Computed values

## C, F substituting for C in a sheet, 1 in 32
DFT (PBE) results
remark: doubtful: a label or description may not fit the structure that was computed
mean distance from the doped site to its 3 nearest neighbours: 2.036 Å

## WSTe (space group P-3m1), substitutional I on the Te site, -2.25% biaxial strain in the (0001) plane (indexed on the ordered cell), 1 in 8
PBE+D3(BJ) results
remark: doubtful
mean distance from the doped site to its 3 nearest neighbours: 2.775 Å